Compound & System & Method & Remark & ETS relative to the separated reactants [eV] & Barrier height measured from the adsorbed state [eV] & ΔE_rxn (separated reactants → adsorbed products) [eV] \\
\hline
OH-terminated amorphous SiO2 (4.1 OH nm⁻²) & reaction [C5H8O2]H* + RuO4 → [C5H8O2]ORuO2(OH)* at a full inhibitor layer of pivalic acid (bound by tBuCOOH + OH* → C5H9O2* + H2O; 2.8 per nm²), 1.45 nm² supercell & rev-vdW-DF2//r2SCAN+rVV10 & not checked against measurements; one patch of a glass that a learned potential made; the slab has a lower form & 0.93 & 1.38 & -0.89 \\